We ran HSE06 on the (10$\bar{1}$0) facet of hexagonal ScAlCO in P6$_3$mc (top layer a half layer of Al$_2$O$_2$, then ScC, from the bulk band edges) and found that its CBM depth below vacuum is 2.2 eV.

We ran r²SCAN+rVV10 on the (1 0 1) facet of tetragonal ordered Mg$_{0.5}$Zn$_{0.5}$Te in I$\bar{4}$2d (top layer a half layer of Te, then Mg, from the bulk band edges) and found that its CBM depth below vacuum is 3.5 eV.

We ran HSE06 on the (0 0 1) facet of monoclinic Cu$_2$In$_2$Se$_3$S in C2 (top layer Se, then In, from the bulk band edges) and found that its CBM depth below vacuum is 4.8 eV.

We ran r²SCAN+rVV10 on the (0001) facet of hexagonal ordered W$_{0.25}$Mo$_{0.75}$S$_2$ in P$\bar{6}$m2 (top layer S, then Mo, S, S and W, from the bulk band edges) and found that its CBM depth below vacuum is 4.4 eV.

We ran r2SCAN on the (0 1 0) facet of monoclinic lithium aluminium chloride (LiAlCl$_4$) in P2$_1$/c (top layer 2 Cl (out of AlCl$_3$), then AlCl (out of AlCl$_3$) and Cl, from the bulk band edges) and found that its CBM depth below vacuum is 2.1 eV.

When the (1 0 0) facet of cubic Ba$_3$Zn$_5$In$_2$O$_{11}$ in F$\bar{4}$3m (top layer a half layer of Zn, then Ba, from the bulk band edges) is calculated with HSE06, the CBM depth below vacuum is 1.2 eV.

When InSb (cubic, F-43m) is measured, the electron affinity is 4.59 eV. When the (11-20) surface of wurtzite InSb in P63mc (ending in InSb over InSb, from the bulk band edges) is calculated with r²SCAN+rVV10, the CBM depth below vacuum is 4.5 eV.

We ran HSE06 on the (0001) facet of trigonal BaMg$_2$FeH$_8$ in P$\bar{3}$m1 (top layer 3 H, then Mg, from the bulk band edges) and found that its CBM depth below vacuum is 2.0 eV.

We ran r2SCAN on the (1 0 1) facet of tetragonal MgP$_2$ in P4$_3$2$_1$2 (top layer MgP, then P, from the bulk band edges) and found that its CBM depth below vacuum is 3.7 eV.

When the (01-12) surface of CaMg3(CO3)4 in R32 (ending in half a plane of O over MgC, half a plane of O and O, from the bulk band edges) is calculated with HSE06, the CBM depth below vacuum is 0.6 eV.

When the (1 2 $\bar{1}$) facet of monoclinic LiYSiO$_4$ in P2$_1$/c (top layer O, then O and 2 O, from the bulk band edges) is calculated with r2SCAN, the CBM depth below vacuum is 1.6 eV.

We ran r2SCAN on the (0 1 0) facet of orthorhombic BaZn$_2$O$_3$ in Immm (top layer BaZn$_2$O$_3$, then BaZn$_2$O$_3$, from the bulk band edges) and found that its CBM depth below vacuum is 2.4 eV.

We ran r2SCAN on the (1 0 1) facet of orthorhombic LiLa$_2$HO$_3$ in Immm (top layer a half layer of LiO, then O, from the bulk band edges) and found that its CBM depth below vacuum is 1.9 eV.

When the (1 1 0) facet of cubic Cs$_3$BiO$_3$ in P2$_1$3 (top layer O, then CsO$_2$, from the bulk band edges) is calculated with HSE06, the CBM depth below vacuum is 0.4 eV.

When the (0 0 1) facet of tetragonal MnTi$_2$O$_4$ in I4$_1$/a (top layer 2 O, then 2 Ti, from the bulk band edges) is calculated with r²SCAN+U, the CBM depth below vacuum is 3.1 eV.

When the (0 1 0) facet of monoclinic Rb$_4$Zr$_6$CCl$_{18}$ in C2/m (top layer Cl, then 2 Cl, from the bulk band edges) is calculated with HSE06, the CBM depth below vacuum is 3.2 eV.

When the (1 0 0) facet of monoclinic Ag$_2$ZnF$_5$ in Cc (top layer a half layer of F, then Ag, from the bulk band edges) is calculated with HSE06, the CBM depth below vacuum is 7.2 eV.

We ran r2SCAN on the (110) surface of Ca2CuO3 in Immm (ending in Ca2CuO2 over O, from the bulk band edges) and found that its CBM depth below vacuum is 2.4 eV.

We ran HSE06 on the (0 1 0) facet of orthorhombic SrCaZnAs$_2$ in Cmc2$_1$ (top layer Sr, then As, from the bulk band edges) and found that its CBM depth below vacuum is 1.6 eV.

When the (011) surface of Ba2GeO4 in P21/c (ending in 2 O over Ba, from the bulk band edges) is calculated with r2SCAN, the CBM depth below vacuum is 0.3 eV.

We ran HSE06 on the (110) surface of BiO2 in C2/c (ending in half a plane of Bi over O, from the bulk band edges) and found that its CBM depth below vacuum is 4.0 eV.

When the (010) surface of thortveitite-type In2Ge2O7 in C2/m (ending in In over 2 O, from the bulk band edges) is calculated with r2SCAN, the CBM depth below vacuum is 4.8 eV.

We ran HSE06 on the (3 0 $\bar{1}$) facet of monoclinic LaEr$_3$S$_6$ in P2$_1$/m (top layer 2 S, then S, from the bulk band edges) (remark: 4f levels left out) and found that its CBM depth below vacuum is 4.8 eV.

When the (0 0 1) facet of monoclinic tellurium(VI) oxide (TeO$_3$) in C2/m (top layer 3 O, then 2 Te, from the bulk band edges) is calculated with HSE06, the CBM depth below vacuum is 6.4 eV.

When the (10-1) surface of CsAuCl4 in C2/c (ending in Cl over Cl and CsAu, from the bulk band edges) is calculated with HSE06, the CBM depth below vacuum is 5.0 eV.

When the (001) surface of LiNb3O8 in P21/c (ending in O over O, from the bulk band edges) is calculated with HSE06, the CBM depth below vacuum is 5.2 eV.

When the (10$\bar{1}$0) facet of hexagonal Eu$_4$OBr$_6$ in P6$_3$mc (top layer Br, then 2 Br, from the bulk band edges) is calculated with r²SCAN+rVV10, the CBM depth below vacuum is 2.2 eV.

We ran r²SCAN+rVV10 on the (0 0 1) facet of monoclinic copper chromium thiophosphate (CuCrP$_2$S$_6$) in P2$_1$/c (top layer 6 S, then Cu, from the bulk band edges) and found that its CBM depth below vacuum is 4.8 eV.

We ran HSE06 on the (010) surface of Y2TiVO6 in P21/c (ending in O over O and Y, from the bulk band edges) and found that its CBM depth below vacuum is 2.5 eV.

We ran HSE06 on the (1 0 0) facet of orthorhombic Ni(O$_2$)$_2$F$_2$ in Pca2$_1$ (top layer O, then O and O, from the bulk band edges) and found that its CBM depth below vacuum is 4.2 eV.

When the (1 0 0) facet of triclinic Ti$_2$O(PO$_4$)$_2$ in P$\bar{1}$ (top layer O, then O, from the bulk band edges) is calculated with HSE06, the CBM depth below vacuum is 5.2 eV.

We ran r2SCAN on the (0 0 1) facet of triclinic Y$_2$SiO$_4$(CO$_3$) in P$\bar{1}$ (top layer 2 O, then O, from the bulk band edges) and found that its CBM depth below vacuum is 1.5 eV.